First-principles data

## KIF$_2$ [P6$_3$/mmc, #194], -3% biaxial strain in the (10-10) plane
WC results
remark: without LO-TO splitting
highest optical phonon frequency at Γ: 478 cm-1